Simulation summary

crystal  symmetry  case  theory  result
monoclinic Cl8Fe2Sn  C2/m, #12  -  r²SCAN+U+rVV10  average Bader charge of Fe 1.59 e; average Bader charge of Sn 1.41 e; average Bader charge of Cl -0.57 e
Sc6MnP2  P-62m  -  DFT-r2SCAN  reflectance dip wavelength 440 nm; R_min at the reflectivity dip 32 %
orthorhombic H4MgRb2  Pnma, #62  -  DFT-r2SCAN  bulk-to-shear modulus ratio 1.88; speed of longitudinal sound waves 3.19 km s⁻¹; transverse acoustic velocity 1.78 km s⁻¹; average speed of sound 1.98 km s⁻¹; Debye temperature θ_D 216 K; minimal lattice thermal conductivity (k_min) 0.50 W/mK
tetragonal GaRu2Zr  P4/mmm, #123  99Ru Mössbauer spectrum  DFT-r2SCAN  δ_IS (Ru, rel. to Ru metal) -0.39 mm/s; quadrupole coupling eQV_zz at the Ru site -0.53 mm/s; Ru-site V_zz -6.83 ×10²¹ V/m²; asymmetry parameter of the electric field gradient at Ru 0.29
La5Si3O13  P63/m  -  DFT-r2SCAN  single-crystal elastic constant C11 193 GPa; single-crystal elastic constant C12 77.7 GPa; single-crystal elastic constant C13 96.4 GPa; single-crystal elastic constant C33 214 GPa; single-crystal elastic constant C44 38.4 GPa
hexagonal Ga3GePd2Y3  P-62m, #189  -  DFT-r2SCAN  reflectance at 450 nm 47 %; reflectance at 550 nm 57 %; reflectance at 633 nm 62 %; reflectance at 650 nm 62 %
monoclinic Pt2Sc  C2/m, #12  -  DFT-r2SCAN  bare intraband plasma frequency ħω_p 4.17 eV; minimum unscreened plasma energy over polarizations 3.78 eV; first (lowest) plasmon energy 11.93 eV; fraction of incident sunlight absorbed by an opaque specimen 45 %; visible transmittance T_vis at a film thickness of 10 nm 22 %; energy width ΔE of the hyperbolic window 0.00 eV
MnCoNiGa  F-43m  -  DFT-r2SCAN  imaginary part of the interband dielectric function at 0.5 eV 5.3; imaginary part of the interband dielectric function at 0.75 eV 4.2; imaginary part of the interband dielectric function at 1 eV 6.8; imaginary part of the interband dielectric function at 1.25 eV 9.1; imaginary part of the interband dielectric function at 1.5 eV 11; imaginary part of the interband dielectric function at 2 eV 24